First-principles data

- Ga3Al5N3As5 in Cm: PBEsol lattice parameter a 23.37 Å, lattice parameter b 3.812 Å, cell parameter along the c axis 6.635 Å